Computed values

Y2B2O4SeS in Cm by SevenNet-0 (machine-learned potential) => volume 19.5 Å3/atom
BaPtSb2 in P2/m by optB88-vdW => volume 29.6 Å3/atom
Hf2InN in R-3m by DFT-PBEsol => single-crystal elastic constant C13 102.2 GPa, single-crystal elastic constant C33 252.9 GPa, single-crystal elastic constant C44 76.74 GPa, orientationally averaged unscreened plasma frequency 4.076 eV, unscreened plasma energy in the basal plane 4.147 eV, ħω_p,c 3.930 eV
Mg2STe in P3m1 by r²SCAN+SOC => calculated E_gap 1.86 eV